DFT results

Crystal  Case  Method  Remark  Result
gaseous (1,5-cyclooctadiene)(ethylcyclopentadienyl)iridium (Ir(EtCp)(cod))  Ir atom (bonded to 9 C), in the isolated-molecule limit  RPBE ΔSCF on r2SCAN+rVV10 geometries  its lab check passed, but lacked some of these elements; its calibration, in a metal, may not carry over; less sure for a transition metal in a compound  core-level Ir 4f7/2 binding energy (from the vacuum level, calibrated to one measured line) 66.40 eV
adsorbate-free Ir (111) facet  surface Ir atom (bonded to 9 Ir, and to O of the adsorbate; level with the adsorbate-free surface's top heavy atom; one of 2 alike) beside intact adsorbed CF3COOH, surface concentration Γ = 0.98 nm⁻²  PBEsol ΔSCF on r2SCAN+rVV10 geometries  its lab check passed, but had no case like this  core-level Ir 4f7/2 binding energy (from the Fermi level, calibrated to one measured line) 60.65 eV; core-level Ir 4f7/2 binding-energy shift (relative to the substrate's own line) -0.16 eV
(0001)-oriented α-Al2O3 with its surface hydroxylated to 15.3 bridging OH per nm²  Ir atom (in C10H14IrO4; bonded to 3 O, and to 3 O of the surface) of the adsorbed product of the step O-H* + Ir(acac)3 → O-Ir(acac)2* + Hacac, surface concentration Γ = 0.73 nm⁻²  r2SCAN ΔSCF on r2SCAN+rVV10 geometries  its lab check passed, but had no case like this; its calibration, in a metal, may not carry over; the product may have lower forms; less sure for a transition metal in a compound  core-level Ir 4f7/2 binding energy (from the vacuum level of the adsorbate-free surface, calibrated to one measured line) 66.53 eV